Simulation summary

Compound, Space group, Functional, Result
BaSr2As4, Fdd2, r2SCAN+rVV10 and r2SCAN, elastic stiffness constant C11 64.3 GPa; elastic stiffness constant C12 28.5 GPa; elastic stiffness constant C13 19.1 GPa; elastic stiffness constant C22 82.0 GPa; elastic stiffness constant C23 23.5 GPa; elastic stiffness constant C33 73.9 GPa
InAlAs2, R3m, r2SCAN+rVV10 and r2SCAN, elastic stiffness constant C11 121 GPa; elastic stiffness constant C12 43.9 GPa; elastic stiffness constant C13 37.0 GPa; elastic stiffness constant C33 133 GPa; elastic stiffness constant C44 30.8 GPa; elastic stiffness constant C14 -10.7 GPa
CuInSiTe4, I-4, r2SCAN+rVV10 and r2SCAN, elastic stiffness constant C11 53.8 GPa; elastic stiffness constant C12 18.5 GPa; elastic stiffness constant C13 30.0 GPa; elastic stiffness constant C33 46.5 GPa; elastic stiffness constant C44 28.0 GPa; elastic stiffness constant C66 19.1 GPa
Rb2S5 (dirubidium pentasulfide), P2_12_12_1, r2SCAN+rVV10 and r2SCAN, elastic stiffness constant C44 6.7 GPa; elastic stiffness constant C55 7.0 GPa; elastic stiffness constant C66 8.5 GPa